Computed values

| Crystal | Case | Method | C-Si separation at the saddle point (bond formed in the reaction) [angstrom] | Al-F separation at the saddle point (bond formed in the reaction) [angstrom] | Al-C separation at the saddle point (bond broken in the reaction) [angstrom] | F-Si separation at the saddle point (bond broken in the reaction) [angstrom] | Minimum possible magnitude of the TS imaginary frequency [cm^-1] |
|---|---|---|---|---|---|---|---|
| α-cristobalite SiO2(101) with 4.9 F per nm² | ligand transfer F* + AlCl(CH3)2 → CH3* + AlFCl(CH3), which hands CH3 to a top Si atom (originally bonded to 3 O and 1 F), 1.63 nm² cell | r2SCAN+rVV10 | 2.15 | 1.81 | 2.08 | 1.78 | 29 |